Computed values

Q: What does r²SCAN+rVV10 give for the band of the bend of SiH bonded to three Si (2 modes per cell) at the reacting site after the step Si-H* + HfBr4 → Si-HfBr3* + HBr on Si(100)-(2×1), with one H on each dimer atom (1.2 nm² cell) (remark: the product may have lower forms)?
A: The intensity-weighted band center in the harmonic approximation is 614 cm^-1 and the harmonic vibrational frequency upon H-to-D isotopic substitution is 455 cm^-1.